Simulation summary

We ran PBE+D3(BJ) on AlInB2Sb4 in P-4m2, no. 115 ((1+1) SL) and found that its Debye characteristic temperature from elastic data is 286.4 K.
When CdMgZn2Se2S2 in Cmm2, no. 35 ((1+1) SL) is calculated with PET-MAD-S 1.6 (machine-learned potential), the Debye characteristic temperature from elastic data is 271.9 K.